Simulation summary

| Compound | Symmetry | Case | Theory | Remark | Result |
|---|---|---|---|---|---|
| In2O3 with an amorphous structure | - | O atom (bonded to 4 In; 3.29 Å from the defect) at an O vacancy holding two H (charge +2; as one H on metal and a hydroxyl; the missing O was bonded to 4 In; nearest metals In at 2.1 Å, In at 2.5 Å, In at 2.8 Å, In at 2.9 Å and In at 3.5 Å) | r2SCAN meta-GGA | not checked against measurements; a learned potential made the glass; without the cell's charged background, about 0.2 eV higher per unit of positive charge; with the core hole its sign may differ | O 1s XPS binding energy shift (initial-state approximation) referenced to the mean of all O sites in the defect-free film 0.21 eV; change in the atom's initial-state O 1s binding energy on introducing the defect 0.11 eV |
| polar Pca2₁ phase of Hf0.5Zr0.5O2 with 6.25 cat.% Gd and compensating vacancies on 1.56% of O sites | - | epitaxially strained to the (001) plane of the polar phase at 0% biaxial strain, in its own lowest-energy orientation, single Hf15Zr15Gd2O63 SQS | r2SCAN meta-GGA | not checked against measurements | total energy difference with respect to the Pca2_1 ferroelectric film 0.0 meV per formula unit |
| C2 adsorbed on Si-terminated CoSi2(111) | - | - | rev-vdW-DF2 | - | Bader charge on the adsorbate (net) -1.67 e; work-function difference between the surface with and without the adsorbate, one adsorbate per 1.12 nm² 0.09 eV; highest harmonic vibrational frequency of the adsorbate 1737 cm⁻¹ |
| single Co atom on freestanding 1T-PtS2 monolayer with two S vacancies at nearest sites on opposite faces | - | adsorption site, 46-atom periodic sheet | r²SCAN+rVV10 | - | absolute HOMO level on the vacuum scale, atom side -5.83 eV; LUMO energy relative to the vacuum level on the atom's side -5.05 eV |
| polar Pca2₁ phase of Hf0.5Zr0.5O2 with 6.25 cat.% Sc and compensating vacancies on 1.56% of O sites | - | (111) thin film, +1% epitaxial strain, one Hf15Zr15Sc2O63 SQS supercell, lowest unconstrained path found for ferroelectric switching of 32 f.u. | r²SCAN+rVV10 | not checked against measurements | activation barrier for ferroelectric switching 37.5 meV per formula unit |
| product complex of the gas-phase reaction Al(CH3CH(CH3)O)(CH3)2 + HOSiH2OSiH2OH → Al(OSiH2OSiH2OH)(CH3)2 + CH3CH(CH3)OH | - | singlet; path: proton relay through the neighboring OH; second reactant: a molecular model of a pair of neighbouring silanols; surface modeled: silica | r²SCAN-D4//ωB97X-D3(BJ) | not checked against measurements | enthalpy at 298 K with respect to the infinitely separated reactants -162.9 kJ/mol |
| asymmetric 38.8° grain boundary (-8 -11 10)/(16 -5 -2) (Σ95) in CsCl-type RuAl | - | - | RPBE | not checked against measurements | GB energy 1.6 J m⁻² |
| diamond-cubic Ge | Fd-3m | vacancy of Ge, at the measured lattice, charge -3, spin 1/2, about C1 symmetry, nucleus: Ge with 4 Ge at 2.46 to 2.54 Å, 5.57 Å from the atom with the most spin | DD-PBE0 on HSE06 geometries | probably depends on the cell's size; sensitive to the k-mesh; rough, as it's sensitive to the k-mesh; the isotropic part lacks core polarization | isotropic component of the germanium-73 hyperfine tensor -20.0 MHz; ⁷³Ge dipolar hyperfine constant T (A∥ = a_iso + 2T) -2.84 MHz |
| Pd_5 supported on single-layer h-BN | - | lowest-energy geometry found, no chemical reaction with the support | rev-vdW-DF2 | the same calculation in r2SCAN+rVV10 missed its lab check; a much lower form may have been missed; a cluster changed between flat and heaped in this method; the flat form may be barely stable, or a saddle | per-atom dissociation energy of the supported cluster into isolated adatoms 1.03 eV; adatom detachment energy (one atom, final state an isolated adatom) 1.36 eV; energy per atom relative to the bulk metal 1.87 eV; cohesive energy per atom of the adsorbed cluster, including its bonding to the surface, vs. free atoms (positive = bound) 2.16 eV; ΔE of fission into supported clusters of size 3 and 2 2.96 eV |
| clean Si(001)-2×1, with one P atom just under the site | - | reaction GeH4(g) → GeH3* + H* (dissociative adsorption) at the two atoms of one dimer (bare Si and bare Si), 2.36 nm² cell | r²SCAN+rVV10 | this method missed its lab check on barriers | activation barrier relative to the adsorbed state 0.31 eV; ΔE_TS with reactants at infinite separation as reference -0.11 eV; energy barrier of the reverse step 2.36 eV |
| clean Si(001)-2x1, Ge top layer | - | reaction Si2H6(g) → Si2H5* + H* (dissociative adsorption) at the two atoms of one dimer (bare Ge and bare Ge), A = 2.36 nm² per surface cell | HSE06-D3(BJ)//r²SCAN+rVV10 | not checked against measurements | E_ads before reaction (negative = bound) -0.75 eV; energy of the product relative to the separated reactants -2.01 eV |
| stack of α-In2Se3-type Ga2Se3 (fourfold side down), α-In2Se3-type Ga2Se3 (fourfold side up) and α-In2Se3-type Ga2Se3 (fourfold side up) (bottom to top) in AbBcA BaCcB CbAaC stacking | - | registry given bottom first, anions in caps | rev-vdW-DF2 with spin-orbit coupling | not checked against measurements; rough, as the gap is nearly or fully closed | share of the CBM partial charge density in layer 2 from the bottom 12 %; share of the CBM partial charge density in layer 3 from the bottom 86 % |
| TiSi2 | Fddd | phosphorus interstitial, host Si forced off its site and replaced there by P, exposed to 1 bar PH3 + 1 bar H2, compound formation suppressed | PBEsol on rescaled r²SCAN geometries | not checked against measurements; a lower, broken-up form of the interstitial isn't counted | log₁₀ solubility of P (P/host atomic ratio) at 100 °C -26.9; log₁₀ solubility of P (P/host atomic ratio) at 400 °C -14.3; log₁₀ solubility of P (P/host atomic ratio) at 800 °C -8.2 |
| a-Ga-Zn-O (cation ratio Ga:Zn = 5:1) | - | O atom (neighbours Ga at 1.88 Å (which has 4 O), Ga at 1.91 Å (6 O), Zn at 1.94 Å (4 O); 2.53 Å from the defect) at interstitial H (charge -1; as H on metal; nearest metals Ga at 1.5 Å, Ga at 2.0 Å, Ga at 3.2 Å, Zn at 3.3 Å and Ga at 3.6 Å) | r2SCAN meta-GGA | such values missed their lab check; a learned potential made the glass; usually not the lowest form at this charge; includes a lasting rearrangement of the glass | ¹⁷O quadrupolar coupling constant C_Q 5.93 MHz; EFG asymmetry parameter η 0.33 |
| amorphous In-Ga-Zn oxide (In:Ga:Zn = 1:4:1) | - | O atom (neighbours Ga at 1.87 Å (which has 5 O), Ga at 1.93 Å (4 O), In at 2.15 Å (6 O); 2.85 Å from the defect) at an O vacancy (charge +1; the missing O was bonded to 1 In, 2 Ga and 1 Zn; nearest metals Ga at 1.8 Å, In at 2.3 Å, Zn at 2.7 Å, Ga at 2.8 Å and Zn at 3.2 Å) | LAK on r²SCAN geometries | not checked against measurements; a learned potential made the glass; this form is never the stable one in HSE06 | ¹⁷O isotropic hyperfine coupling constant -76.5 MHz; smallest-magnitude ¹⁷O A-tensor principal component -67.6 MHz; ¹⁷O HFC tensor principal value of intermediate magnitude -68.2 MHz; principal ¹⁷O hyperfine coupling constant of largest magnitude -93.8 MHz |
| a-Si3N4 slab terminated by NH2 (4.3 nm⁻²) and NH (4.3 nm⁻²) | - | Mo(CO)6 adsorbed on a full inhibitor layer of methanesulfonic acid (bound by MeSO3H + NH2* → CH3SO3* + NH3; 3.4 per nm²), less one molecule per cell,, A = 1.16 nm² per cell | HSE06-D3(BJ)//r²SCAN+rVV10 | not checked against measurements; one patch of a glass that a learned potential made; the slab has a lower form | energy of molecular adsorption, with negative values meaning bound -0.77 eV |
| amorphous InGaZnO4 (cooled at 3 K/ps) | - | O atom (bonded to 1 In and 2 Ga at 1.86 to 2.12 Å), defect-free, quenched sample 3 | r2SCAN meta-GGA | such values missed their lab check; a learned potential made the glass | ¹⁷O quadrupolar coupling constant C_Q 4.91 MHz; EFG asymmetry parameter η 0.62 |
| Co(0001) with 7.1 Cl per nm² on its terrace | - | etch step *CoCl2 + *Cl → CoCl3(g) (the Co is an adatom, and takes Cl from the terrace), 0.84 nm² cell | r²SCAN+rVV10 | not checked against measurements | ΔE‡ relative to the initial state 0.05 eV; reverse activation barrier relative to the adsorbed products 0.18 eV |
| GaN | - | phosphorus-nitrogen pair (P_N–N_i), charge -1, atom: Ga with 3 N at 1.93 to 1.96 Å and 1 P at 2.14 Å, 2.1 Å from the defect | PBEsol ΔSCF on r²SCAN geometries | such values missed their lab check, which had only other elements | change in gallium 2p binding energy from its perfect-crystal value -0.71 eV |
| nitrogen-containing SiO2 on the (001) surface of silicon | - | N atom (bonded to 3 Si at 1.72 to 1.80 Å; 3.5 Å from the defect's centre; 0.4 Å into the amorphous SiO2 from the interface) at a Si dangling bond (backed by three Si) (charge 0; spin moment 1 μB; 1.4 Å into the Si from the interface) in a stack | r²SCAN ΔSCF on HSE06 geometries | atoms' shifts narrowly missed their lab check; one small model of the interface; the mean of any spin-split line | N 1s peak position in binding energy (zero at the Si VBM, one-point experimental calibration) 397.64 eV |
| surface reaction Al(CH3)2Cl(ads) + ScBr3(ads) → Al(CH3)2BrCl(ads) + ScBr2(ads) on Al/Sc-terminated Al3Sc(111) | - | - | rev-vdW-DF2 | this method missed its lab check; a lower path, on which other bonds change too, may exist; only an estimate, as no saddle converged | ΔE‡ from the separately adsorbed reactants 1.40 eV |
| Cp adsorbed on Ir(111) precovered with 5.8 O per nm² | - | 1.03 nm² cell | rev-vdW-DF2 | this method missed its lab check on clean surfaces | formation energy with CH4(g) and H2(g) as reference states 3.96 eV; E_ads − E_ads(clean surface), positive if weaker 0.29 eV |
| the reaction Al(hfac)I* → AlI* + hfac* on Al-terminated θ-CuAl2(001) | - | hfac: hexafluoroacetylacetonate | optB88-vdW//rev-vdW-DF2 | this method puts whole depositions too far uphill; the surface itself rearranges | Δ_rE for separately adsorbed species 0.22 eV |
| aq. reaction forming Si(OH)4 plus TiCl(OH)3 from HCl plus Ti(OH)3(OSi(OH)3) | - | undissociated species, c = 1 mol/L, pure H2O as implicit solvent only | r²SCAN-D4/SMD//B3LYP-D4 | checked against only a few measurements | G(products) − G(reactants) at 25 °C -33.5 kJ/mol |
| amorphous In-Ga-Zn oxide (In:Ga:Zn = 3:1:2) | - | In atom (bonded to 6 O; 3.71 Å from the defect) at interstitial H (charge -1; as a hydroxyl; nearest metals Ga at 2.3 Å, In at 2.7 Å, In at 2.7 Å, Zn at 3.1 Å and In at 3.2 Å) | LAK on r²SCAN geometries | such values missed their lab check, which had only other elements; a learned potential made the glass; metals trap two of the electrons, and in HSE06 such forms are almost never as stable as charge +1; includes a lasting rearrangement of the glass | ¹¹⁵In nuclear quadrupole coupling constant (C_Q) -75 MHz |
| 4H-SiC | - | nickel interstitial, 4H polytype, charge +2, spin 1, about C3v symmetry, nucleus: Ni with 6 C at 2.08 to 2.26 Å and 6 Si at 2.15 to 2.56 Å, part of the defect and with the most spin | r²SCAN on HSE06 geometries | - | site spin magnetisation (Voronoi-cell integration) 1.161 electrons |
| the gas-phase dissociation IrCp(CNMe)⁻ → IrCp + CNMe⁻ (as loosely held pieces) | - | CNMe: methyl isocyanide | ωB97M-V//ωB97X-D3(BJ) | not checked against measurements | dissociation energy at 0 K 4.30 eV |
| pristine Ru(0001) | - | (tert-butylimido)tris(dimethylamido)tantalum adsorbed on a full inhibitor layer of (dimethylamino)trimethylsilane (bound by SiMe3(NMe2) → SiC5H14N* + ½ H2; 1.9 per nm²), less one molecule per cell,, A = 1.57 nm² per cell | transition-state theory on optB88-vdW//r²SCAN+rVV10 | not checked against measurements; with estimated vibrations | E_a(molecular desorption, 250 °C) in the Arrhenius rate law 2.02 eV; log10 of the rate coefficient for molecular desorption in s⁻¹ at 150 °C -0.5; log10 of the rate coefficient for molecular desorption in s⁻¹ at 250 °C 4.2; log10 of the rate coefficient for molecular desorption in s⁻¹ at 350 °C 7.3 |
| amorphous phase of In-Ga-Zn-O with 1:1:4 cation stoichiometry | - | Zn atom (bonded to 3 O; to 4 O without the defect; 2.32 Å from the defect) at an O vacancy holding two H (charge +2; as one H on metal and a hydroxyl; the missing O was bonded to 4 Zn; nearest metals Zn at 2.0 Å, Zn at 2.3 Å, Zn at 2.3 Å, Zn at 2.3 Å and Zn at 3.5 Å) | HSE06 on r²SCAN geometries | such values missed their lab check; a learned potential made the glass | ⁶⁷Zn quadrupole coupling constant (C_Q) 56.3 MHz |
| amorphous Al2O3 surface bearing 7.2 OH groups per nm² | - | reaction [C3H7O]* + Mo(CO)6 → [C3H7O]Mo(CO)5* + CO at a full inhibitor layer of isopropanol (bound by iPrOH + OH* → C3H7O* + H2O; 3.6 per nm²), supercell area 1.11 nm², p_gas = 10 Pa | transition-state theory on r²SCAN+rVV10 | not checked against measurements; one patch of a glass that a learned potential made; the slab has a lower form; with estimated vibrations | log10(net TOF / s⁻¹) at 150 °C, without competing reactions -15.5; log10(net TOF / s⁻¹) at 250 °C, without competing reactions -12.6; log10(net TOF / s⁻¹) at 350 °C, without competing reactions -10.6 |
| Ni2MgP | Pnma | r²SCAN geometry, cell setting with c < b < a | LAK + Boltzmann transport with a constant mean free path | not checked against measurements | transverse orbital magnetoresistance ratio averaged over three axes for field times mean free path of 100 T nm 4.1 %; transverse orbital magnetoresistance ratio averaged over three axes for field times mean free path of 1000 T nm 85 %; longitudinal orbital magnetoresistance Δρ/ρ at Bℓ = 100 T nm, averaged over three axes 1.6 %; longitudinal orbital magnetoresistance Δρ/ρ at Bℓ = 1000 T nm, averaged over three axes 25 % |
| pristine Mo(110) | - | inhibitor layer of 1,3-diisopropylimidazol-2-ylidene (bound by IiPr → C9H15N2* + ½ H2), 1.54 nm² supercell, coverage of 0.7 molecules/nm² | r²SCAN+rVV10 | - | mean d_C-Mo at the adsorbate-surface interface 2.37 Å; mean d_N-Mo at the adsorbate-surface interface 2.12 Å; mean net Bader charge of the largest adsorbed fragment per molecule -1.59 e; dipole moment change per cell with respect to the uninhibited surface (positive end outward = positive) 0.95 e Å |